Calculated properties

We ran r²SCAN+rVV10 on Cu substituting for Rh (next to 4 Rh, 8 Ti and 2 V) in Ti6VRh5 in C2/m (1 in 15) and found that its substitution energy E_sub is 1.54 eV.

We ran MS1 on the Se_Sb defect (next to 4 Ga) in ordered Ga0.5Al0.5As0.5Sb0.5 in P3m1 (1 in 9) (remark: doubtful: it includes the strain energy of another functional's geometry) and found that its substitution energy E_sub is 0.09 eV.

We ran HSE06 on the Ru_Ga defect (site 2 of 2) in CaGa4O7 in C2/c (1 in 16) and found that its substitution energy E_sub is 4.74 eV.

When Al substituting for Ge in K2Cu2GeS4 in P2/c (1 in 4) is calculated with PBEsol, the substitution energy E_sub is -1.40 eV.

When the Au_Ag defect in Zr5AgSn3 in P63/mcm (1 in 4) is calculated with PET-OMAD-S (machine-learned potential), the substitution energy E_sub is -0.84 eV.

When the F_O defect in eta-carbide-type Ti3Cu3O (1 in 4) is calculated with PBEsol, the substitution energy E_sub is 2.47 eV.

When the Ni_Rh defect in RhAuSn2 in P-3m1 (1 in 9) is calculated with PET-OMat-S (machine-learned potential), the substitution energy E_sub is 0.56 eV.

We ran HSE06 on the Zr_Sn defect in RaB2SnO6 in R-3 (1 in 7) and found that its substitution energy E_sub is -5.88 eV.

We ran HSE06 on the Sr_Sc defect in Sc4C3 in I-43d (1 in 16) (remark: doubtful: it includes the strain energy of another functional's geometry) and found that its substitution energy E_sub is 4.27 eV.

We ran BEEF-vdW on the As_Te defect in zinc-blende magnesium telluride (1 in 16) (remark: doubtful: it includes the strain energy of another functional's geometry) and found that its substitution energy E_sub is 2.06 eV.

When Zr substituting for Nb (next to 12 Al) in Ti3Nb3Al10 in Cmmm (1 in 6) is calculated with SOGGA (remark: doubtful: it includes the strain energy of another functional's geometry), the substitution energy E_sub is -0.61 eV.

When the Bi_Pt defect (site 1 of 2) in TiPt3S8 in P-3m1 (1 in 12) is calculated with PET-OMat-S+D3(BJ) (machine-learned potential) (remark: doubtful: it relaxed to a cell whose proportions differ from the given one's by over 8%), the substitution energy E_sub is 1.68 eV.

We ran HSE06 on the W_Zr defect in ZrNi2Si2 in P4/nmm (1 in 8) (remark: doubtful: it includes the strain energy of another functional's geometry) and found that its substitution energy E_sub is 3.66 eV.

We ran PET-MAD-S 1.6 (machine-learned potential) on Ti substituting for Nb (site 2 of 2) in NbRh in Pmma (1 in 12) and found that its substitution energy E_sub is -0.64 eV.

We ran r²SCAN+SOC on the Hf_Lu defect in LuPt2Si2 in P4/nmm (1 in 8) and found that its substitution energy E_sub is 1.29 eV.

We ran PBEsol on Ge substituting for Cu in CuBS2 in I-42d (1 in 8) and found that its substitution energy E_sub is 3.70 eV.

When the Pt_Pd defect in PdAu2Zn5 in C2/m (1 in 4) is calculated with optB88-vdW (remark: doubtful: it includes the strain energy of another functional's geometry), the substitution energy E_sub is -0.10 eV.

We ran SevenNet-l3i5 (machine-learned potential) on the Te_S defect in Pb3SSe2 in C2/c (1 in 6) and found that its substitution energy E_sub is 0.34 eV.

We ran SevenNet-l3i5 (machine-learned potential) on Ge substituting for P (site 1 of 3) in AlB4P3As2 in R3m (1 in 12) and found that its substitution energy E_sub is 0.97 eV.

We ran HSE06 on the As_P defect (site 2 of 2) in ordered Ga0.6Al0.4P0.6Sb0.4 in Cm (1 in 9) and found that its substitution energy E_sub is 0.08 eV.

We ran r2SCAN on the W_Ti defect in Ti2Si3 in P63/mmc (1 in 16) and found that its substitution energy E_sub is 1.38 eV.

When the Ge_In defect (next to 2 Ir) in BaIrIn4 in Pmma (1 in 16) is calculated with HSE06, the substitution energy E_sub is -0.07 eV.

When the Cd_Al defect in Ni7Al in Fm-3m (1 in 4) is calculated with PET-OMat-S (machine-learned potential), the substitution energy E_sub is 2.43 eV.

When the Cl_O defect (site 2 of 6) in NbTi3O8 in Pmm2 (1 in 16) is calculated with PBEsol, the substitution energy E_sub is 2.75 eV.